DFT results

At the r2SCAN level, As_{Ga}–H_{i} in zinc-blende GaAs (q = -1) (remark: such values missed their lab check; one k-point can split like atoms by about 0.3 eV) shows an initial-state As 3d binding-energy shift from the perfect crystal (one atom 0.8 Å from the defect's centre) of 0.09 eV, an initial-state As 3d binding-energy shift from the perfect crystal (mean over 3 atoms 2.6 Å from the defect's centre) of -0.34 eV, an initial-state As 3d binding-energy shift from the perfect crystal (mean over 3 atoms 3.6 Å from the defect's centre) of -0.16 eV and an initial-state As 3d binding-energy shift from the perfect crystal (one atom 3.7 Å from the defect's centre) of -0.86 eV.